crystal	symmetry	case	method	remark	result
(101)-oriented alpha-cristobalite SiO2 with 4.9 Q3 Si-OH surface sites per nm²	-	band of the Si-O stretch of O bonded to Si and Zn (one mode per cell) at the reacting site after the step O-SiMe3* + ZnEt2 → O-ZnEt* + SiMe3Et (earlier: SiMe3(NMe2) binds at O-H and loses NMe2 as HNMe2), 1.6 nm² surface cell	GGA-PBEsol	the product may have lower forms	⟨d⟩ of the stretching bonds 1.592 angstrom
Al-W co-doped Pbcn HfO2 (12.5 cat.% Al, 6.25 cat.% W)	-	σ = 0, single SQS configuration, Hf26Al4W2O64	HSE06 on r2SCAN+rVV10 geometries	not checked against measurements	energy difference from the polar Pca2_1 phase, E − E(Pca2_1) -72.7 meV per formula unit
(110)-oriented RuAl with Al(N(CH3)2)3Cl adsorbed on its Al/Ru-terminated surface	-	-	optB88-vdW//rev-vdW-DF2	the same calculation in rev-vdW-DF2 missed its lab check	formation energy with Al(s), CH4(g), NH3(g), HCl(g) and H2(g) as reference species 0.48 eV
alpha-Al2O3	#167	aluminum-site germanium neighboring oxygen-site nitrogen, charge -1, spin 1/2, about C1 symmetry, nucleus: N with 1 Ge at 1.79 Å and 3 Al at 1.84 to 1.93 Å, part of the defect, 1.79 Å from the atom with the most spin	HSE	this charge is never the stable one	a_iso(¹⁴N) 27.2 MHz; dipolar hyperfine coupling T of ¹⁴N (A∥ = A_iso + 2T) 5.63 MHz; ¹⁴N nuclear quadrupole coupling constant 1.93 MHz; EFG asymmetry parameter η 0.46; spin-up minus spin-down electron count in the atom's Voronoi cell 0.098 electrons; s-orbital spin population in the atom's PAW sphere 0.010 electrons
the reaction 103/5 CuAl(s) + Cu(hfac)(vtms)(g) → 12/5 Cu9Al4(s) + 2/3 Al2O3(s) + 23/12 Al4C3(s) + 2 AlF3(s) + SiC(s) + 13/4 CH4(g)	-	hfac: hexafluoroacetylacetonate, vtms: vinyltrimethylsilane, SiC5H12	optB88-vdW//rev-vdW-DF2	this method missed its lab check, putting depositions too far uphill	ΔEel for the reaction -27.76 eV; reaction free energy ΔG(T = 200 °C, pi = 1 bar for each gas) -28.33 eV; reaction free energy ΔG(T = 300 °C, pi = 1 bar for each gas) -28.38 eV; reaction free energy ΔG(T = 400 °C, pi = 1 bar for each gas) -28.45 eV
formation of CH3SiHClSi(CH3)2CH3 from Si(CH3)4 and SiHCl via gas-phase insertion	-	-	transition-state theory with Eckart tunneling on PW6B95-D3(BJ)//ωB97X-D3(BJ)	the same calculation in ωB97M-V missed its lab check on rates; may be far slower at low pressure	common logarithm of the high-pressure limiting rate coefficient in cm³ molecule⁻¹ s⁻¹ at 100 °C -22.8; common logarithm of the high-pressure limiting rate coefficient in cm³ molecule⁻¹ s⁻¹ at 200 °C -21.1; common logarithm of the high-pressure limiting rate coefficient in cm³ molecule⁻¹ s⁻¹ at 300 °C -19.9; common logarithm of the high-pressure limiting rate coefficient in cm³ molecule⁻¹ s⁻¹ at 400 °C -19.0
reaction CoCp(CO)2* → Co(cyclo[CCHCHCHCH])(CO)2* + H* on Co/Si-terminated CoSi(100) precovered with 2.6 N(CH3)2 per nm²	-	supercell area of 1.56 nm²	optB88-vdW//rev-vdW-DF2	the same calculation in rev-vdW-DF2 missed its lab check on clean surfaces' barriers; an adsorbed state may be short-lived	intrinsic activation energy of the surface step, from the adsorbed reactant 0.33 eV
zinc-blende InP	-	indium-site silicon neighboring an indium vacancy defect, charge -2, atom: P with 1 Si at 2.23 Å and 2 In at 2.58 Å, 2.2 Å from the defect	PBEsol ΔSCF on r2SCAN geometries	such values missed their lab check, which had only other elements; one k-point can split like atoms by about 0.3 eV	change in phosphorus 2p binding energy from its perfect-crystal value -0.55 eV
amorphous oxide with a metal composition of In:Ga:Zn = 2:1:2	-	In atom (bonded to 6 O; to 7 O without the defect; 3.44 Å from the defect) at interstitial H (charge -1; as H on metal; nearest metals In at 1.8 Å, In at 2.2 Å, Ga at 2.7 Å, Zn at 2.8 Å and Ga at 2.9 Å)	LAK on r2SCAN geometries	such values missed their lab check, which had only other elements; a learned potential made the glass; usually not the lowest form at this charge; the sign means little, as η is near 1	¹¹⁵In C_Q -94 MHz
free-standing (010) slab of polar orthorhombic (Pca21) HfO2 with 2 cation layers	-	polar axis ∥ c, uncapped, with in-plane lattice relaxation, areas quoted as cut	one-shot HSE06 on r2SCAN+rVV10 orbitals and geometries	not checked against measurements; the film left that phase as it relaxed, and what it became depends on the search; the k-mesh can miss a band edge	VBM depth below the mean vacuum level of the two faces 9.54 eV; electron affinity referenced to the mean vacuum level of the two surfaces 2.63 eV; theoretical band gap Eg (counting any surface states) 6.91 eV
formation of [Ca(C2H4O7P2)(H2O)5]²⁻ from [Ca(C2H5O7P2)(H2O)6]⁻ in water with release of H2O and H⁺	-	ligand, in any protonation state: 1-hydroxyethane-1,1-diphosphonate	ωB97M-V/SMD//B3LYP-D4 with no outer waters and a literature proton hydration energy	this method missed its lab check; the method's mean absolute error on like measurements is 4.1 log units	pK_a at 25 °C 9.2; standard Gibbs free energy of reaction at 25 °C 52.8 kJ mol⁻¹
alpha-GaN	-	nitrogen-site fluorine neighboring nitrogen-site phosphorus, charge +1, spin 1/2, about C1 symmetry, nucleus: F with 3 Ga at 1.99 to 2.29 Å, part of the defect, 2.53 Å from the atom with the most spin	HSE	this charge is never the stable one; in a test radical the isotropic part was over 25% off the all-electron value	isotropic ¹⁹F hyperfine coupling constant 1094 MHz; ¹⁹F dipolar hyperfine coupling T (A∥ = A_iso + 2T) 102 MHz
VN (vanadium nitride)	#187	silicon diffusion by exchange with a vacancy, N-site substitutional–vacancy pair, vacancy also on the N site	optB86b-vdW on r2SCAN geometries	the same calculation in r2SCAN missed its lab check; a structure wasn't relaxed in its final electronic state; an upper bound	Q at fixed vacancy concentration 3.06 eV
enol-Hacac adsorbed on clean ZrN(100)	-	adsorbed as the whole molecule, 0.73 per square nanometre	r2SCAN+rVV10	-	substrate deformation energy E_def,sub 0.78 eV; adsorbate preparation energy 2.77 eV; interaction energy between the distorted adsorbate and distorted surface -6.73 eV; nonlocal correlation contribution to the adsorption energy (dispersion) -0.55 eV
metal-insulator-metal stack (amorphous SiO2, TiN(001) electrodes, O excess of 1.7 atoms/nm²)	-	Si atom (bonded to 3 O at 1.61 to 1.71 Å and 1 Si at 2.46 Å; 1.5 Å from the defect's centre; 3.0 Å into the amorphous SiO2 from the electrode's outer plane) at an O vacancy (3.9 Å into the amorphous SiO2 from the electrode's outer plane) in a stack	r2SCAN ΔSCF	atoms' shifts narrowly missed their lab check; one small model of the interface; the frozen core made Si's shifts 12% too large in test molecules	Si 2p BE shift vs. the same atom without the defect -0.75 eV
interstitial nitrogen at the coincidence boundary between IrAl(110) and the O-terminated (0001) surface of α-quartz SiO2	-	interfacial solute density of one atom per 1.27 nm², 10:6 surface cells in coincidence at 0°, SiO2 side strained by 1.4% and -0.6%	r²SCAN	not checked against measurements; an idealized interface, with no sites tried inside the SiO2; the partner has distorted; the host has moments that may be an artifact; the conductor would break within itself first; the fracture surfaces are metastable; the bare oxygen-rich face may have a lower form	ΔEFS of an interstitial solute, bulk IrAl site to IrAl fracture surface (negative if bound) -4.37 eV
orthorhombic antipolar HfO2 (space group No. 61, Pbca) containing aluminum on 12.5% of its cation sites and charge-balancing oxygen vacancies on 3.12% of its O sites	-	polar-phase (001) in-plane lattice, ε∥ = -2%, this phase in its lowest-energy epitaxial orientation, single quasirandom Hf28Al4O62 supercell	GGA-PBEsol	not checked against measurements	shortest cell edge in the pseudocubic setting 4.877 angstrom; intermediate axis length of the pseudocubic unit cell 5.055 angstrom; longest edge of the pseudocubic cell 5.139 angstrom
clean wurtzite ZnO(10-10)	-	C atom (in C2H5; bonded to 3 H and C) of the adsorbed product of the step ZnEt2 → ZnEt* + Et*, adsorbate coverage of 0.75 per nm²	r2SCAN+rVV10	the product may have lower forms	C-H bond distance 1.10 angstrom; bond length d(C-C) 1.53 angstrom; z − z(top heavy atom of the adsorbate-free surface) 2.3 angstrom
ordered Hf0.5Zr0.5O2	#7	oxygen-site fluorine neighboring hafnium-site silicon, polar orthorhombic phase, Hf and Zr in alternate (001) planes, charge 0, spin 1/2, on the O site with 2 Hf and 1 Zr at a mean 2.11 Å, about C1 symmetry, nucleus: F with 1 Hf at 2.07 Å and 1 Zr at 2.19 Å, part of the defect, 2.64 Å from the atom with the most spin	r2SCAN on HSE06 geometries	this charge is never the stable one; in a test radical the isotropic part was over 25% off the all-electron value	isotropic ¹⁹F hyperfine coupling constant 244 MHz; ¹⁹F dipolar hyperfine coupling T (A∥ = A_iso + 2T) 29.4 MHz
amorphous In-Ga-Zn oxide (In:Ga:Zn = 1:1:4)	-	Zn atom (bonded to 4 O; 2.29 Å from the defect) at an O vacancy (charge +2; the missing O was bonded to 1 Ga and 3 Zn; nearest metals Ga at 1.8 Å, Zn at 2.0 Å, Zn at 2.3 Å, Zn at 2.5 Å and Ga at 2.9 Å)	LAK on r2SCAN geometries	such values missed their lab check; a learned potential made the glass	⁶⁷Zn NMR quadrupolar coupling parameter C_Q 29.4 MHz
bare (0001)-oriented Co	-	band of the bend of CH bonded to two C (the 3rd highest in wavenumber of 3 such; one mode per cell) at the reacting site after the step aniline → NHPh* + H* (aniline dissociates at a bond to H), 0.8 nm² surface cell	r2SCAN+rVV10	not checked against measurements; the product may have lower forms	absolute IR intensity A per cell (E-field perpendicular to the surface) 3.0 km/mol
unsupported (111) thin film of fluorite-structured CeO2 (Fm-3m) with 6 cation layers	-	1 Zr (on Ce) per 102 Å² 1×2 cell, clean faces, dopants at the film centre	one-shot HSE06 on r2SCAN+rVV10 orbitals and geometries	not checked against measurements; one-shot gaps come out too wide in this compound; the k-mesh can miss a band edge	electron affinity referenced to the mean vacuum level of the two surfaces 2.74 eV; theoretical band gap Eg (counting any surface states) 4.41 eV
otherwise clean GaP(110)	-	reaction Cl* + H* → HCl(g) (recombinative desorption) at two bonded surface atoms (Ga-Cl and P-H), cell area 1.25 nm²	RPBE//r2SCAN+rVV10	not checked against measurements	E(separated products) − E(initial state) 0.97 eV; energy change to the adsorbed products, before desorption 1.04 eV; desorption energy of the gas-phase product -0.06 eV
CH3(ads) on C6H6-precovered Mo(110) with a C6H6 areal density of 1.7 × 10^14 cm⁻²	-	supercell area of 1.75 nm²	optB88-vdW//rev-vdW-DF2	the same calculation in rev-vdW-DF2 missed its lab check on clean surfaces	adsorption energy E_ads (negative = bound) -2.50 eV
2H-WSe2	P63/mmc	N on Se's site next to Re on W's site, 2H polytype, at the measured lattice, charge 0, Cs symmetry, local vibrational mode: the highest of 4	HSE	-	ν_harm 581 cm^-1
ordered Ga0.5Al0.5Sb	#115	aluminum-site hafnium, alloy with an ordered atomic arrangement	HSE	spin-orbit coupling matters here, and is left out; less sure for a partly filled d or f shell; this method missed its lab check	ε(+/0) − Ev 0.79 eV; Ec − ε(+/0) 0.30 eV
HfO2:Ti (Pca2₁, Ti on 6.25% of cation sites)	-	(001) film, 0% biaxial strain, Hf30Ti2O64 SQS cell, homogeneous polarization switching with polar and spacer layers interchanged	r2SCAN+rVV10	-	mean anion displacement relative to the cations 0.566 angstrom; effective charge of an anion over its travel -1.95 e
wurtzite AlN	-	nickel interstitial, 1×10²⁰ defects per cm³ in the +1 charge state, 1 unpaired spin each, without phonon-carrier scattering, isotropic average	PBEsol (partly with r2SCAN force constants) + T-matrix and Boltzmann transport	the same calculation in r2SCAN missed its lab check on dopants that give free carriers; the defect's scattering is probably a little low; leaves out scattering by the defect's spin or reorientation; sensitive to a small gap between the defect's levels	phonon thermal conductivity at 300 K including only the defect's force-constant perturbation and not its mass 113 W/(m·K)
amorphous In-Zn oxide (In:Zn = 1:1)	-	mean spectrum of 8 random O atoms, defect-free, quenched sample 6, 1 eV broadening, energy scale calibrated to ZnO's measured peak	r2SCAN with half a core hole	such values missed their lab check; a learned potential made the glass	onset energy of the oxygen K-edge NEXAFS spectrum at the 0.25 Mb level 531.64 eV; normalized first moment of the O K-edge XAS spectrum over 528–548 eV 538.55 eV; X-ray energy at which the O K-edge absorption has its only peak 534.0 eV
gaseous As(NMe2)3	-	name: tris(dimethylamino)arsine	binary-encounter-Bethe (BEB) theory on G0W0 levels//ωB97X-D3(BJ)	not checked against measurements	total electron ionization cross section at 50 eV 29.0 Å²; total electron ionization cross section at 70 eV 30.4 Å²; total electron ionization cross section at 100 eV 29.4 Å²; total electron ionization cross section at 200 eV 23.0 Å²; total electron ionization cross section at 500 eV 13.4 Å²; total electron ionization cross section at 1000 eV 8.07 Å²
amorphous indium-gallium oxide (2:1 In:Ga)	-	O atom (bonded to 1 In and 2 Ga at 1.84 to 2.26 Å), defect-free, melt-quenched sample 5	r2SCAN with semicore states	such values missed their lab check; a learned potential made the glass	NQCC C_Q for ¹⁷O 4.22 MHz
aqueous [Bi(C2H4NO2)2(H2O)3]⁺	-	roughly pentagonal bipyramidal, singlet, ligand bound by 2 amine N and 2 carboxyl O; ligand, in any protonation state: glycinate	ωB97M-V/SMD//B3LYP-D4 with no outer waters	-	smallest Wiberg index between bismuth and a coordinated carboxyl oxygen 0.40; highest Bi–O(carboxyl) Wiberg bond order 0.44; min. WBO(Bi–N_amine) 0.34; highest Wiberg bond order from Bi to the ligand's amine N 0.39; smallest Wiberg bond order among the Bi–OH2 bonds 0.12; WBI_max(Bi–OH₂) 0.15